Crystal; Symmetry; Method; Result
NiPdB2O6; R-3, rhombohedral; r2SCAN+U; "per-atom electron population of the occupied Ni(3d) states 8.2; DOS-weighted average of E − E_VBM over occupied Ni 3d states -2.49 eV; per-atom electron population of the occupied Pd(4d) states 7.9; DOS-weighted average of E − E_VBM over occupied Pd 4d states -3.62 eV; per-atom electron population of the occupied B(2p) states 1.0; DOS-weighted average of E − E_VBM over occupied B 2p states -5.09 eV"
ZrGa; I41/amd; DFT (r2SCAN); "imaginary part of the dielectric constant due to interband transitions at 0.5 eV 46; imaginary part of the dielectric constant due to interband transitions at 0.75 eV 28; imaginary part of the dielectric constant due to interband transitions at 1 eV 31; imaginary part of the dielectric constant due to interband transitions at 1.25 eV 27; imaginary part of the dielectric constant due to interband transitions at 1.5 eV 21; imaginary part of the dielectric constant due to interband transitions at 2 eV 13"